{"compound": "Hg2SnGeAs4", "space_group": "I-42m", "method": "r²SCAN+SOC", "E_form [eV per atom]": 0.0}